Al3Zn4AgCa2 (space group P-4m2) was studied in DFT (r2SCAN), where its formation energy equals -0.25 eV/atom.
Ta4Nb2Ga3C3 (space group C2/c) was studied in DFT (r2SCAN), where its formation energy equals -0.59 eV/atom.
C14H14N2O6Sn (space group C2/c) was studied in r2SCAN+rVV10, where its formation energy equals -0.38 eV/atom.
Within r2SCAN+rVV10, La4BiTe2Se (space group P2/m) is found to have a formation energy of -1.81 eV/atom.